compound, case, functional, remark, result
"amorphous multicomponent oxide with In, Ga and Zn cations in a mole ratio of 1:4:1", "Ga atom (bonded to 4 O at 1.79 to 2.00 Å), pristine, quenched model 3", r2SCAN, such values missed their lab check; a learned potential made the glass, quadrupole coupling C_Q of ⁷¹Ga 28.2 MHz; field-gradient asymmetry η 0.23
"amorphous multicomponent oxide with In, Ga and Zn cations in a mole ratio of 5:1:3", "Ga atom (neighbours O at 1.89, 1.91, 1.98 and 2.11 Å; H at 1.61 Å; nearest metal In at 2.99 Å; 1.61 Å from the defect) at an O vacancy with one H 3.8 Å away (charge -1; as H on metal; the missing O was bonded to 1 Ga and 2 Zn; the metals nearest to the vacant site are In at 1.6 Å, In at 1.8 Å, Zn at 1.9 Å, Zn at 3.5 Å and In at 3.6 Å)", HSE06 on r2SCAN geometries, "such values missed their lab check; a learned potential made the glass; it may ionize in a larger cell; metals trap two of the electrons, and in HSE06 such forms are almost never as stable as charge +1", quadrupole coupling C_Q of ⁷¹Ga 10.5 MHz; field-gradient asymmetry η 0.80
low-density a-InGaZnO₄ (ρ = 5.24 g/cm³), "Ga atom (with a share of the trapped electrons; neighbours O at 1.88, 1.89 and 1.93 Å; nearest metal Ga at 2.56 Å; 1.48 Å from the defect) at an O vacancy with one H 2.8 Å away (charge -1; as H on metal; the missing O was bonded to 2 Ga and 2 Zn; the metals nearest to the vacant site are Ga at 1.5 Å, Ga at 1.6 Å, Zn at 2.5 Å, Zn at 2.8 Å and Ga at 3.6 Å)", HSE06 on r2SCAN geometries, "such values missed their lab check; a learned potential made the glass; metals trap two of the electrons, and in HSE06 such forms are almost never as stable as charge +1", quadrupole coupling C_Q of ⁷¹Ga 22.2 MHz; field-gradient asymmetry η 0.81
a-InGaO (In:Ga = 1:2), "Ga atom (bonded to 4 O at 1.83 to 1.95 Å), pristine, quenched model 3", r2SCAN, such values missed their lab check; a learned potential made the glass, quadrupole coupling C_Q of ⁷¹Ga 22.6 MHz; field-gradient asymmetry η 0.62
"amorphous multicomponent oxide with In, Ga and Zn cations in a mole ratio of 2:3:1", "Ga atom (bonded to 5 O; 3.96 Å from the defect) at an O vacancy holding one H (charge -1; as H on metal; the missing O was bonded to 2 In, 1 Ga and 1 Zn; nearest metals In at 1.7 Å, Zn at 2.2 Å, Ga at 2.3 Å, In at 3.1 Å and Ga at 3.4 Å)", r2SCAN, "such values missed their lab check; a learned potential made the glass; it may ionize in a larger cell; metals trap two of the electrons, and in HSE06 such forms are almost never as stable as charge +1", quadrupole coupling C_Q of ⁷¹Ga -9.9 MHz; field-gradient asymmetry η 0.31
a-InGaO (In:Ga = 1:1), "Ga atom (bonded to 4 O; to 5 O without the defect; 1.84 Å from the defect) at an O vacancy (charge +2; the missing O was bonded to 1 In and 2 Ga; nearest metals Ga at 1.8 Å, In at 1.9 Å, Ga at 2.9 Å, Ga at 3.2 Å and In at 3.7 Å)", r2SCAN, such values missed their lab check; a learned potential made the glass, quadrupole coupling C_Q of ⁷¹Ga 21.6 MHz; field-gradient asymmetry η 0.39
"amorphous multicomponent oxide with In, Ga and Zn cations in a mole ratio of 1:2:1", "Ga atom (bonded to 5 O; 3.74 Å from the defect) at an O vacancy with one H 2.3 Å away (charge -1; as H on metal; the missing O was bonded to 1 In, 2 Ga and 1 Zn; the metals nearest to the vacant site are Ga at 1.6 Å, In at 1.7 Å, Ga at 2.5 Å, Zn at 2.6 Å and In at 3.7 Å)", LAK on r2SCAN geometries, "such values missed their lab check; a learned potential made the glass; metals trap two of the electrons, and in HSE06 such forms are almost never as stable as charge +1", quadrupole coupling C_Q of ⁷¹Ga 23.0 MHz
a-InGaO (In:Ga = 1:5), "Ga atom (bonded to 4 O and 1 H; to 5 O without the defect; 2.02 Å from the defect) at an O vacancy holding two H (charge +2; as one H on metal and a hydroxyl; the missing O was bonded to 3 Ga; nearest metals Ga at 1.8 Å, Ga at 2.1 Å, Ga at 2.1 Å, Ga at 3.1 Å and Ga at 3.6 Å)", HSE06 on r2SCAN geometries, such values missed their lab check; a learned potential made the glass, quadrupole coupling C_Q of ⁷¹Ga -30.2 MHz